With DFT (r2SCAN), we obtain for a Nb atom occupying a Ti lattice site (Nb_Ti) (next to 7 Co and 7 Ti) in Ti4Co3 in R-3 (on 1 of 16 sublattice sites) (remark: doubtful) a maximum local spin moment of 1.400 μB.
Calculations on VFeSb in P63/mmc with DFT (PBEsol) (remark: doubtful) yield a maximum local spin moment of 0.330 μB.
With DFT (PBEsol), we obtain for the (100) surface of URh2Ge2 in P4/nmm (6.2 Å film) (remark: not the ground state; doubtful: the cell's symmetry or starting geometry may have kept it from a lower structure) a maximum local spin moment of 2.180 μB.
Calculations on a Zn atom occupying a Cu lattice site (Zn_Cu) in GdCuO3 in R-3c (on 1 of 8 sublattice sites) with DFT (r2SCAN) (remark: doubtful) yield a maximum local spin moment of 6.924 μB.